Simulation summary

With r2SCAN shifted to the HSE06 gap, we obtain for SrAlB3O6F2 [P21/c, no. 14] a n at 589 nm along the indicatrix axis 16° from the crystallographic c axis of 1.50, a refractive index n_b at 589 nm of 1.57 and a n (λ = 589 nm, E at 36° to a) of 1.59.
With r2SCAN+rVV10 shifted to the HSE06 gap, we obtain for K3Ho3US8 [R-3m, no. 166] a n(E ⊥ c) at 589 nm of 2.18 and a RI at 589 nm (along c) of 2.02.
With r2SCAN+U shifted to the HSE06 gap, we obtain for CsInUBr6 [P-31c, no. 163] a n(E ⊥ c) at 589 nm of 1.87 and a RI at 589 nm (along c) of 1.77.
With r2SCAN shifted to the HSE06 gap, we obtain for Ra2LaBiO6 [R-3, no. 148] a n(E ⊥ c) at 589 nm of 2.11 and a RI at 589 nm (along c) of 2.10.
With r2SCAN shifted to the HSE06 gap, we obtain for PtAgTlH6 [P312, no. 149] a n(E ⊥ c) at 589 nm of 2.68 and a RI at 589 nm (along c) of 2.55.
Calculations on La2AsH3 [C2/m] with r2SCAN shifted to the HSE06 gap yield a refractive index n_b at 589 nm of 3.73, a n at 589 nm along the indicatrix axis 5° from the crystallographic c axis of 3.97 and an index of refraction at 589 nm approximately perpendicular to the bc-plane of 4.19.
With r2SCAN+rVV10 shifted to the HSE06 gap, we obtain for C12H14FeN4O6 [P-1, no. 2] a n at 589 nm along the indicatrix axis 10° from the crystallographic c axis of 1.35, a n (λ = 589 nm, E at 57° to a) of 1.55 and an index of refraction at 33° to the b-axis for a wavelength of 589 nm of 2.01.
With r2SCAN+rVV10 shifted to the HSE06 gap, we obtain for Cs2SiSe3 [C2/m, no. 12] a refractive index n_b at 589 nm of 2.00, a n (λ = 589 nm, E at 18° to a) of 2.13 and a n at 589 nm along the indicatrix axis 52° from the crystallographic c axis of 2.16.
With r2SCAN+U shifted to the HSE06 gap, we obtain for CdNiGa4O8 [R3m] a n(E ⊥ c) at 589 nm of 1.99 and a RI at 589 nm (along c) of 2.00.
Calculations on Na2CeCrF8 [P-1, no. 2] with r2SCAN+U shifted to the HSE06 gap yield a n (λ = 589 nm, E at 23° to a) of 1.46, a n at 589 nm along the indicatrix axis 9° from the crystallographic c axis of 1.49 and an index of refraction at 29° to the b-axis for a wavelength of 589 nm of 1.52.
Calculations on LaNb3O9 [C2, no. 5] with r2SCAN shifted to the HSE06 gap yield a refractive index n_b at 589 nm of 2.25, a n at 589 nm along the indicatrix axis 56° from the crystallographic c axis of 2.28 and a n (λ = 589 nm, E at 21° to a) of 2.29.
With r2SCAN+rVV10 shifted to the HSE06 gap, we obtain for LiTlAl2Br8 [P-3, no. 147] a n(E ⊥ c) at 589 nm of 1.91 and a RI at 589 nm (along c) of 1.90.
Calculations on AgAuP3 [C2/m, no. 12] with r2SCAN shifted to the HSE06 gap yield a n (λ = 589 nm, E at 27° to a) of 4.02, a refractive index n_b at 589 nm of 4.31 and a n at 589 nm along the indicatrix axis 44° from the crystallographic c axis of 5.15.
Calculations on Cs3Sr2PaSe6 [C2/m, no. 12] with r2SCAN+rVV10 shifted to the HSE06 gap yield an index of refraction at 589 nm for light polarized perpendicular to the ab-plane of 2.24, a refractive index n_b at 589 nm of 2.27 and a real part of the refractive index for E ∥ a at 589 nm of 2.27.
With r2SCAN shifted to the HSE06 gap, we obtain for RhGeTe [P21/c, no. 14] a refractive index n_b at 589 nm of 4.68, a n (λ = 589 nm, E at 29° to a) of 4.45 and a n at 589 nm along the indicatrix axis 55° from the crystallographic c axis of 5.37.
Calculations on LaNbO4 [P2/c, no. 13] with r2SCAN shifted to the HSE06 gap yield a n at 589 nm along the indicatrix axis 13° from the crystallographic c axis of 2.08, a refractive index n_b at 589 nm of 2.11 and a n (λ = 589 nm, E at 18° to a) of 2.23. Experimentally, LaNbO4 (C2/c) has a refractive index of 2.105 (at 589 nm, middle principal value).